Computed values

Q: What does MACE-MPA-0 (machine-learned potential) give for Cd2Hg2SeTe3 [P3m1]?
A: The shear modulus (Hill average) is 12.18 GPa, the Young's modulus (Hill average) is 32.72 GPa, the elastic constant C11 is 53.60 GPa, the elastic constant C12 is 31.25 GPa, the elastic constant C13 is 21.09 GPa and the elastic constant C33 is 58.28 GPa.

Q: What does r2SCAN meta-GGA give for GaB2NAs2 [P3m1]?
A: The shear modulus (Hill average) is 119.2 GPa, the Young's modulus (Hill average) is 280.8 GPa, the elastic constant C11 is 327.7 GPa, the elastic constant C12 is 58.56 GPa and the elastic constant C13 is 44.65 GPa.

Q: What does PET-MAD-S 1.6 (machine-learned potential) give for Sc2Rh6B [Fm-3m]?
A: The shear modulus (Hill average) is 78.53 GPa, the Young's modulus (Hill average) is 208.6 GPa, the elastic constant C11 is 293.0 GPa, the elastic constant C12 is 157.4 GPa, the elastic constant C44 is 86.63 GPa and the Poisson's ratio (Hill average) is 0.328.

Q: What does MACE-MPA-0 (machine-learned potential) give for ordered Ta0.625Nb0.375N [Amm2]?
A: The shear modulus (Hill average) is 174.2 GPa, the Young's modulus (Hill average) is 448.3 GPa, the Poisson's ratio (Hill average) is 0.286, the longitudinal speed of sound in a polycrystal is 6.844 km/s, the transverse speed of sound in a polycrystal is 3.744 km/s and the elastic Debye temperature is 562.0 K.

Q: What does SevenNet-l3i5 (machine-learned potential) give for Au2GaAl2 [Cmc21] (remark: doubtful: it relaxed to a cell whose proportions differ from the given one's by over 8%)?
A: The shear modulus (Hill average) is 6.73 GPa, the Young's modulus (Hill average) is 19.58 GPa, the Poisson's ratio (Hill average) is 0.455, the longitudinal speed of sound in a polycrystal is 2.933 km/s, the transverse speed of sound in a polycrystal is 0.841 km/s and the elastic Debye temperature is 108.8 K.

Task: estimate the MACE-MPA-0 (machine-learned potential) result for Pd2PtHg2O8 [C2/m].
Answer: shear modulus (Hill average) 29.43 GPa, Young's modulus (Hill average) 79.97 GPa, Poisson's ratio (Hill average) 0.359, longitudinal speed of sound in a polycrystal 3.916 km/s, transverse speed of sound in a polycrystal 1.839 km/s and elastic Debye temperature 257.2 K

Q: What does SevenNet-l3i5 (machine-learned potential) give for Ru2CuAl3 [P4/mmm]?
A: The shear modulus (Hill average) is 52.20 GPa, the Young's modulus (Hill average) is 140.2 GPa, the elastic constant C11 is 242.7 GPa, the elastic constant C12 is 132.1 GPa, the elastic constant C13 is 109.3 GPa and the elastic constant C33 is 177.8 GPa.

Task: estimate the GGA-PBEsol result for SnGeTe2 [P4/mmm].
Answer: shear modulus (Hill average) 36.43 GPa, Young's modulus (Hill average) 88.61 GPa, elastic constant C11 99.68 GPa, elastic constant C12 57.34 GPa, elastic constant C13 0.23 GPa and elastic constant C33 153.3 GPa

Task: estimate the r²SCAN+D3(BJ) result for C7H8N4Se [P21].
Answer: shear modulus (Hill average) 5.18 GPa, Young's modulus (Hill average) 13.38 GPa and Poisson's ratio (Hill average) 0.292

Task: estimate the MACE-MPA-0 (machine-learned potential) result for Ti2MoNi [P4/mmm] (fixed Ti2MoPd cell).
Answer: shear modulus (Hill average) 42.14 GPa, Young's modulus (Hill average) 112.3 GPa, elastic constant C11 199.9 GPa, elastic constant C12 77.38 GPa, elastic constant C13 65.13 GPa and elastic constant C33 192.1 GPa

Q: What does MACE-MPA-0 (machine-learned potential) give for Pt3Co4Ni [Pm]?
A: The shear modulus (Hill average) is 96.46 GPa, the Young's modulus (Hill average) is 253.4 GPa, the Poisson's ratio (Hill average) is 0.314, the longitudinal speed of sound in a polycrystal is 5.029 km/s, the transverse speed of sound in a polycrystal is 2.621 km/s and the elastic Debye temperature is 371.3 K.

Q: What does r2SCAN meta-GGA give for Fe2CoGe [P4/mmm] (remark: doubtful)?
A: The shear modulus (Hill average) is 68.71 GPa, the Young's modulus (Hill average) is 177.8 GPa, the elastic constant C11 is 180.8 GPa, the elastic constant C12 is 121.6 GPa, the elastic constant C13 is 113.5 GPa and the elastic constant C33 is 239.7 GPa.

Q: What does MACE-MPA-0 (machine-learned potential) give for NbO2 [Pbca] (remark: doubtful: the cell is unstable against strain in DFT)?
A: The shear modulus (Hill average) is 57.12 GPa, the Young's modulus (Hill average) is 155.6 GPa, the Poisson's ratio (Hill average) is 0.362, the longitudinal speed of sound in a polycrystal is 6.567 km/s, the transverse speed of sound in a polycrystal is 3.057 km/s and the elastic Debye temperature is 456.6 K.
When NbO2 (tetragonal, I41/a) is measured, the shear modulus is 97.19 GPa (296 K, Hill average from single-crystal constants, ultrasonic pulse), the Poisson's ratio is 0.319 (296 K, Hill average from single-crystal constants, ultrasonic pulse), the longitudinal speed of sound is 7.877 km/s (298 K, Hill average from single-crystal constants, ultrasonic pulse), the transverse speed of sound is 4.041 km/s (296 K, Hill average from single-crystal constants, ultrasonic pulse) and the Debye temperature is 597.1 K (298 K, from elastic constants, Hill average from single-crystal constants, ultrasonic pulse).

Q: What does PET-OMAD-S+D3(BJ) (machine-learned potential) give for GaAlS3 [Cmc21]?
A: The shear modulus (Hill average) is 30.43 GPa, the Young's modulus (Hill average) is 76.70 GPa and the Poisson's ratio (Hill average) is 0.260.

Q: What does MACE-MPA-0 (machine-learned potential) give for Sc2AgCu2 [I4/mmm]?
A: The shear modulus (Hill average) is 36.06 GPa, the Young's modulus (Hill average) is 94.22 GPa, the elastic constant C11 is 114.5 GPa, the elastic constant C12 is 61.78 GPa, the elastic constant C13 is 69.90 GPa and the elastic constant C33 is 98.66 GPa.

Q: What does GGA-PBEsol give for Zr2MnIn [P4/mmm] (remark: doubtful: differences from other cells or methods may come from unequal k-meshes, smearings or other settings)?
A: The shear modulus (Hill average) is 37.40 GPa, the Young's modulus (Hill average) is 101.7 GPa and the elastic constant C44 is 31.14 GPa.